BaSrTi2O6 [Amm2] | DFT (PBEsol) (remark: doubtful) | hole conductivity effective mass (directional harmonic mean): 1.194 mₑ
nickel thioindate [Fd-3m, no. 227] | DFT (PBE) | mean density of states in a window of roughly ±0.4 eV centred on EF: 0.621 states/eV per atom | spin polarisation near the Fermi level: -34.89 % | largest local magnetic moment (spin contribution): 0.909 μB
Ga4InP3As2 [Cm, no. 8] | revTPSS | computed Eg: 1.11 eV
Al2NP [R3m], +2.25% shear strain between [0001] and [1-100] | r2SCAN+rVV10 | computed Eg: 0.00 eV
YScInN3 [P3m1, no. 156] | DFT (r2SCAN) (remark: doubtful) | hole conductivity effective mass (directional harmonic mean): 0.441 mₑ
Bi5Sb3 [R3m], +1.6% uniaxial strain along [11-20] | r2SCAN+D4 | mean atomic volume: 34.3 Å^3/atom
SnZnO2 [P4mm, no. 99] | vdW-DF-cx (remark: without LO-TO splitting) | ω_max(Γ): 512 1/cm
BaScFe2O5 [P4/nmm, no. 129] | PBE+U | largest local magnetic moment (spin contribution): 4.140 μB